r²SCAN gives the La5Ge3 (0001) surface (#193) (outermost layer half a plane of La, subsurface La3Ge3) an outward displacement of the outermost La atoms relative to the slab centre of -0.15 Å. r²SCAN+rVV10 predicts that the YbMg2Sb2 (11-21) surface (#164) (outermost layer Mg, subsurface Sb) has an outward displacement of the outermost Mg atoms relative to the slab centre of -0.81 Å. r²SCAN+rVV10 predicts that the CsCl-type CsI (100) surface (outermost layer half a plane of I, subsurface Cs) has an outward displacement of the outermost I atoms relative to the slab centre of -0.30 Å. r²SCAN predicts that the Y2PdGa (100) surface (#11) (outermost layer Pd, subsurface Y) has an outward displacement of the outermost Pd atoms relative to the slab centre of -0.36 Å. r²SCAN predicts that the Ga2GeS (001) surface (#122) (outermost layer half a plane of Ga, subsurface GeS) has an outward displacement of the outermost Ga atoms relative to the slab centre of -1.15 Å. r²SCAN predicts that the double perovskite Sr2InOsO6 (010) surface (outermost layer O, subsurface O) has an outward displacement of the outermost O atoms relative to the slab centre of -0.29 Å. r²SCAN predicts that the Nb2B3 (110) surface (#63) (outermost layer Nb, subsurface Nb and B) has an outward displacement of the outermost Nb atoms relative to the slab centre of -0.20 Å. r²SCAN gives the (110) surface of Ni5O6 (C2/m) (ending in O over Ni) an outward displacement of the outermost O atoms relative to the slab centre of -0.18 Å.